OH-terminated amorphous SiO₂ (4.1 OH nm⁻²), reaction [C2H3O2]* + Mo(CO)6 → [C2H3O2]Mo(CO)5* + CO at a full inhibitor layer of acetic acid (bound by AcOH + OH* → C2H3O2* + H2O; 3.4 per nm²), less one molecule per cell,, 1.45 nm² slab cell, gas phase at 10 Pa by transition-state theory on HSE06-D3(BJ)//r2SCAN+rVV10 (remark: not checked against measurements; one patch of a glass that a learned potential made; the slab has a lower form; with estimated vibrations) → log10 of the net rate per site in s⁻¹, ignoring competing reactions (150 °C) -9.9, log10 of the net rate per site in s⁻¹, ignoring competing reactions (250 °C) -7.8, log10 of the net rate per site in s⁻¹, ignoring competing reactions (350 °C) -6.4